Simulation summary

1. CsTiSe2 (C2/c): HSE06 theoretical band gap 1.9 eV
2. PaIrAl (P-62m, hexagonal): r2SCAN Bader volume averaged over Pa sites 20.1 Å3, Bader volume averaged over Ir sites 29.0 Å3, Bader volume averaged over Al sites 8.6 Å3
3. Mg5AgAl (C2/c, monoclinic): r2SCAN first-neighbor distance r(Ag–Ag) 2.76 Å, closest Mg–Ag contact distance 2.82 Å, closest Mg–Al contact distance 2.90 Å
4. CaNi2Zn3 (P6/mmm, hexagonal): r2SCAN density of states at the Fermi energy 0.46 per eV per atom